Computed values

LAK on r2SCAN geometries gives an O atom (bonded to 2 Ga and 1 Zn; 3.70 Å from the defect) at interstitial H (charge -1; as H on metal; nearest metals Zn at 1.7 Å, In at 2.0 Å, Zn at 2.1 Å, Ga at 2.7 Å and Ga at 3.4 Å) in a-InGaZnO₄ (cooling rate 270 K/ps) (remark: such values missed their lab check; a learned potential made the glass; usually not the lowest form at this charge) a ¹⁷O C_Q of 5.78 MHz.